HSE06 gives a Si dangling bond back-bonded to three C atoms near the SiO2/4H-SiC(1-100) interface (0.3 Å into the 4H-SiC from interface 1) (remark: one site in one model; this method failed its lab check) a transition level above valence band of 4H-SiC (+1/0) of 1.57 eV and a transition level above valence band of 4H-SiC (0/-1) of 2.95 eV.